NbSe2 in Pa-3
functional: LDA
density of states within about 0.4 eV of the Fermi level: 1.141 states/eV per atom
shear modulus (Hill average): 30.53 GPa
Young's modulus (Hill average): 84.33 GPa
Poisson's ratio (Hill average): 0.381
longitudinal speed of sound in a polycrystal: 4.894 km/s
transverse speed of sound in a polycrystal: 2.144 km/s

FeCSi in C2/m, no. 12, ferromagnetically ordered
functional: optB86b-vdW
density of states within about 0.4 eV of the Fermi level: 0.469 states/eV per atom
spin polarisation near the Fermi level: -7.98 %
largest spin moment on one atom: 0.485 μB

YNiS3 in Pnma, -3% biaxial strain in the (001) plane, other dimensions held
functional: PBEsol
density of states within about 0.4 eV of the Fermi level: 0.456 states/eV per atom
energy relative to the unstrained cell: 25.86 meV/atom
mean in-plane stress, positive in tension: -8.613 GPa

Ag₃Te₆BrCl₂ in P1, no. 1, at 6 GPa
functional: LDA
remark: doubtful: the average over energy may be far from the value at the Fermi level itself, and can even change the other way
density of states within about 0.4 eV of the Fermi level: 0.242 states/eV per atom

FeIr2Al4 in P42/mmc
functional: HSE06
density of states within about 0.4 eV of the Fermi level: 0.168 states/eV per atom

Cu₆GeO₈ in Fm-3m, no. 225, at 6 GPa
functional: revTPSS
density of states within about 0.4 eV of the Fermi level: 0.413 states/eV per atom

Ta4Co7Ag in R-3m, -3% uniaxial strain along [1-100]
functional: HSEsol
density of states within about 0.4 eV of the Fermi level: 0.544 states/eV per atom
spin polarisation near the Fermi level: 13.52 %
largest spin moment on one atom: 2.098 μB

HfGa2-type Al₂Ti, +3% isotropic strain within the (001) plane
functional: vdW-DF2
density of states within about 0.4 eV of the Fermi level: 0.482 states/eV per atom

Ta5WCo6 in Immm
functional: HSE06
remark: doubtful: a missing or small moment may come from starting with too little spin, or none
density of states within about 0.4 eV of the Fermi level: 0.658 states/eV per atom

ordered CuS₀.₅Te₀.₅ in R3m, no. 160, at 3 GPa
functional: r2SCAN
density of states within about 0.4 eV of the Fermi level: 0.675 states/eV per atom

Ga₃Pt₅ in Pbam, no. 55
functional: PBEsol
density of states within about 0.4 eV of the Fermi level: 0.300 states/eV per atom
shear modulus (Hill average): 54.41 GPa
Young's modulus (Hill average): 150.5 GPa
Poisson's ratio (Hill average): 0.383
longitudinal speed of sound in a polycrystal: 4.137 km/s
transverse speed of sound in a polycrystal: 1.802 km/s

GeSi₃C₃Sn in P3m1, no. 156, ε_[0001] = -3%, uniaxial
functional: HSE06
density of states within about 0.4 eV of the Fermi level: 0.073 states/eV per atom